Simulation summary

Crystal & Space group & System & Theory & Remark & Result \\
\hline
amorphous Al$_{2}$O$_{3}$ surface with an OH density of 7.2 nm⁻² & - & reaction O-H* + Ru(EtCp)2 → O-Ru(EtCp)* + EtCpH (Ru(EtCp)2 = bis(ethylcyclopentadienyl)ruthenium), 1.11 nm² cell & r2SCAN+rVV10 & one patch of a glass that a learned potential made; the slab has a lower form & Bader charge of the reacting O atom at the transition state -1.65 e; Bader charge of the reacting H atom at the transition state 0.17 e; Bader charge of the reacting Ru atom at the transition state 0.78 e \\
B3 aluminum phosphide & - & As interstitial defect, in the growth that favours it most, with chemical potentials relative to the elements of 0 eV for As & r2SCAN with HSE06 band edges & a lower state may be missing; an unsure finite-size correction; not checked against measurements & formation energy with Fermi level at valence band top (charge +5) 2.69 eV; formation energy with Fermi level at valence band top (charge +4) 2.08 eV \\
amorphous oxide with a metal composition of In:Ga:Zn = 2:2:1 & - & O atom (bonded to 2 Ga and 1 Zn; 2.91 Å from the defect) at interstitial H (charge +1; as a hydroxyl; nearest metals Ga at 2.3 Å, Ga at 2.5 Å, Zn at 2.6 Å, In at 2.7 Å and Zn at 3.2 Å) & r2SCAN meta-GGA & not checked against measurements; a learned potential made the glass; without the cell's charged background, about 0.2 eV higher per unit of positive charge; with the core hole its sign may differ & initial-state O 1s binding-energy shift (relative to its element's mean in the defect-free film) 0.59 eV; initial-state O 1s binding-energy shift (relative to the same atom without the defect) 0.09 eV \\
mixed-dimer (2×4) reconstruction of clean InP(001) & - & reaction In(CH3)3(g) → In(CH3)2* + CH3* (dissociative adsorption; In(CH3)2 goes to the P atom and CH3 to the In atom) at the two atoms of one dimer (bare In and bare P), 2.77 nm² cell & transition-state theory on r2SCAN+rVV10 & this method missed its lab check on barriers & log10 of the rate of crossing the barrier in s⁻¹ (from the gas at 1 Torr, per free site, 550 °C) 4.2; log10 of the rate of crossing the barrier in s⁻¹ (from the gas at 1 Torr, per free site, 700 °C) 3.7; log10 of the rate constant of crossing the barrier in s⁻¹ (from the adsorbed state, 400 °C) 10.6; log10 of the rate constant of crossing the barrier in s⁻¹ (from the adsorbed state, 550 °C) 10.9; log10 of the rate constant of crossing the barrier in s⁻¹ (from the adsorbed state, 700 °C) 11.2 \\
diffusion of H toward the bulk at the Ni/Si-terminated NiSi(111) surface & - & axes b < a < c, 1.3 H atoms/nm², from its most stable site up to 2.15 Å deep to that 2.15 to 4.3 Å deep, no tunneling & rev-vdW-DF2 + harmonic transition-state theory & not checked against measurements & log10 of the rate constant in s⁻¹ (200 °C) 8.8; log10 of the rate constant in s⁻¹ (300 °C) 9.6; log10 of the rate constant in s⁻¹ (400 °C) 10.1 \\
underdense amorphous InGaZnO$_{4}$ of density 5.53 g/cm³ & - & O atom (neighbours Zn at 1.91 Å (which has 4 O), Ga at 1.94 Å (5 O), In at 2.06 Å (5 O)), defect-free, quenched sample 1, 1 eV broadening, energy scale calibrated to ZnO's measured peak & LAK with a full core hole on r2SCAN geometries & not checked against measurements; a learned potential made the glass & peak cross-section of the O K-edge absorption (1st of 5 peaks) 0.81 Mb; peak cross-section of the O K-edge absorption (2nd of 5 peaks) 0.92 Mb; peak cross-section of the O K-edge absorption (3rd of 5 peaks) 0.53 Mb; peak cross-section of the O K-edge absorption (4th of 5 peaks) 0.38 Mb; peak cross-section of the O K-edge absorption (5th of 5 peaks) 0.42 Mb \\
bare (111)-oriented iridium surface & - & surface Ir atom (bonded to 9 Ir, and to Zn of the adsorbate; level with the adsorbate-free surface's top heavy atom; one of 3 alike) beside the adsorbed product of the step ZnEt* → Zn* + Et* (earlier: ZnEt2 dissociates at its bond to Et), coverage 0.98 per nm² & PBEsol ΔSCF on r2SCAN+rVV10 geometries & its lab check passed, but had no case like this; the product may have lower forms & core-level Ir 4f7/2 binding energy (from the Fermi level, calibrated to one measured line) 60.32 eV; core-level Ir 4f7/2 binding-energy shift (relative to the substrate's own line) -0.49 eV \\
pyridine adsorbed on α-cristobalite SiO2(101) with 4.9 Si-CH3 per nm² & - & coverage 0.61 per nm², intact & r2SCAN+rVV10 & not checked against measurements & adsorption energy (negative if bound) -0.34 eV \\
reaction C2H6* → 2 CH3* on Si/Ti-terminated C54-TiSi2(131) (axes a < b < c) & - & - & r2SCAN+rVV10//rev-vdW-DF2 & the same calculation in rev-vdW-DF2 missed its lab check & activation barrier from the adsorbed reactant 2.28 eV; energy of the transition state relative to the gas-phase reactant 1.63 eV \\
three-layer WS$_{2}$/MoS$_{2}$/WS$_{2}$ vdW heterostack with stacking order AbA-BcB-AbA & - & sites lettered from the bottom, anions in capitals, strained to a common lattice & HSE06 on r2SCAN+rVV10 geometries & not checked against measurements & theoretical band gap 1.5 eV \\
4H-silicon carbide & - & In substitutional on C, 4H polytype, hexagonal (h) C site, charge +1, 2 unpaired electrons, no free-carrier scattering, averaged over directions & HSE06 (partly with r2SCAN force constants) + T-matrix and Boltzmann transport & the same calculation in r2SCAN missed its lab check on dopants that give free carriers; the defect's scattering is probably a little low; leaves out scattering by the defect's spin or reorientation; from a small supercell, whose images affect the defect strongly & lattice thermal conductivity at 300 K (1e17 defects/cm³) 467 W/(m K); lattice thermal conductivity at 300 K (1e18 defects/cm³) 438 W/(m K); lattice thermal conductivity at 300 K (1e19 defects/cm³) 311 W/(m K); lattice thermal conductivity at 300 K (1e20 defects/cm³) 126 W/(m K) \\
bare (110)-oriented tungsten surface & - & ordered monolayer of the sulfonic acid C8H18O3S (R-SO3H → RSO3* + ½ H2, R = octyl), 4.04 molecules per nm², 2 per cell & rev-vdW-DF2 & not checked against measurements & reaction energy per molecule (from the uncoated surface and the gas, negative if favourable) -3.02 eV; reaction energy per area (from the uncoated surface and the gas, negative if favourable) -12.2 eV/nm²; work function of the uncoated surface 5.07 eV \\
C(CH$_{2}$CH$_{3}$)CH$_{2}$CH$_{2}$CHCH ring adsorbed on Al/Ir-terminated IrAl(110) & - & - & optB88-vdW//rev-vdW-DF2 & the same calculation in rev-vdW-DF2 missed its lab check & formation energy (against CH4(g) and H2(g)) 5.13 eV \\
the gas-phase dissociative ionization e⁻ + RuF3(NH2) → RuF2(NH2)⁺ + F + 2 e⁻ & - & - & ωB97M-V//ωB97X-D3(BJ) & not checked against measurements; a ground state's spin is unsure & thermochemical threshold energy at 0 K 12.29 eV \\
Mo(C$_{6}$H$_{6}$)$_{2}$* on C$_{6}$H$_{6}$-precovered Mo(110), 1.1 C$_{6}$H$_{6}$ nm⁻² & - & 1.75 nm² cell & rev-vdW-DF2 & this method missed its lab check on clean surfaces & adsorption energy (negative if bound) -1.75 eV; change in adsorption energy from the clean surface (positive if weaker) 0.28 eV \\
amorphous-phase Ga$_{2}$O$_{3}$ & - & O atom (neighbours Ga at 1.83 Å (which has 3 O), Ga at 1.89 Å (3 O), Ga at 2.01 Å (6 O); 2.16 Å from the defect) at an O vacancy holding one H (charge 0; as H on metal; the missing O was bonded to 3 Ga; nearest metals Ga at 1.4 Å, Ga at 1.8 Å, Ga at 2.6 Å, Ga at 3.4 Å and Ga at 3.5 Å) & r2SCAN meta-GGA & not checked against measurements; a learned potential made the glass; this form is never the stable one in HSE06 & isotropic ¹⁷O hyperfine coupling -43.7 MHz; principal ¹⁷O hyperfine value (smallest in size) -30.0 MHz; principal ¹⁷O hyperfine value (middle in size) -30.3 MHz; principal ¹⁷O hyperfine value (largest in size) -71.0 MHz \\
wurtzite Ga$_{0.75}$Sc$_{0.25}$N with 8.33% In on the cation sublattice & - & stress-free, one quasi-random Ga32Sc12In4N48 cell & HSE06 on r2SCAN+rVV10 geometries & this method missed its lab check & theoretical band gap (counting any defect levels) 3.3 eV \\
monoclinic Al$_{7}$GaN$_{8}$ & Cm & Ti interstitial defect, an ordered alloy & r2SCAN meta-GGA & the spin is unsure; a lower state may be missing & unpaired electrons (charge +4) 0.0; unpaired electrons (charge +3) 1; unpaired electrons (charge +2) 2; unpaired electrons (charge 0) 2; unpaired electrons (charge -1) 1; unpaired electrons (charge -2) 0.0 \\
initially bare Si0.5Ge0.5(100), with buckled dimers (p(2×2)), after adsorbing 4.9 F per nm² & - & removal of one surface atom as SiF4(g), 1.23 nm² cell & RPBE//r2SCAN+rVV10 & not checked against measurements; a rebuilt layer, which a real surface needn't reach; an upper bound; one random arrangement of the alloy & removal energy (at the easiest site found, with any ligands taken from the surface) 1.32 eV \\
interstitial H near the interfaces of the Si(110)/SiO$_{2}$/HfO$_{2}$ stack & - & 2.7 Å into the amorphous SiO2 from interface 3, the second interface of SiO2 with HfO2, bonded to 1 O at charge +1, bonded to 2 Hf at charge -1 & HSE06 hybrid DFT & one site in one model; its depth differs with its charge; this method missed its lab check & effective correlation energy U (charge 0) -4.94 eV \\
organosilicate glass (SiCOH) with one methyl group to three Si (modelled as Si30C10O55H30) & - & one Cl2 molecule & PBE0-D3(BJ) on r2SCAN+rVV10 geometries & not checked against measurements; the glass is a bond-switching model; in some cells a lower path may be missing, or the top is approximate, as no saddle converged & barrier to permeation (highest point of the easiest path through the glass, relative to the free gas, median over 5 cells) 0.49 eV; barrier to diffusion (highest point of the easiest path through the glass, relative to the lowest site, median over 5 cells) 1.03 eV \\
Pca2₁ HfO$_{2}$ with 9.38% Co on cation sites, compensated by vacancies on 4.69% of O sites & - & stress-free, one quasi-random Hf29Co3O61 cell, single domain, axis 1 the long one and 3 along the polarization as counted from fluorite & r2SCAN+rVV10 & not checked against measurements & piezoelectric constant d33 -2.1 pm/V; piezoelectric constant d31 1.4 pm/V; piezoelectric constant d32 -2.3 pm/V; piezoelectric constant d15 2.6 pm/V; piezoelectric constant d24 13.5 pm/V; piezoelectric constant d33,f of a clamped film (along c) -2.44 pm/V \\
the gas-phase dissociative electron attachment e⁻ + Si2H5 → SiH2⁻ + SiH3 & - & - & B2GP-PLYP-D3(BJ)//ωB97X-D3(BJ) & not checked against measurements & thermochemical threshold energy at 0 K 1.44 eV \\
surface-hydroxylated m-HfO$_{2}$($\bar{1}$11) (2.3 OH_t and 2.3 OH_br per nm²) & - & surface O atom (bonded to 3 Hf, and to Mg of the adsorbate; 1.2 Å below the adsorbate-free surface's top heavy atom) beside intact adsorbed MgCp2, coverage 0.76 per nm² & PBEsol ΔSCF on r2SCAN+rVV10 geometries & its lab check passed, but had no case like this; partly dissociated, with a bond stretched by over 18% & core-level O 1s binding energy (from the vacuum level of the adsorbate-free surface, calibrated to one measured line) 535.10 eV; core-level O 1s binding-energy shift (relative to the substrate's own line) -0.25 eV \\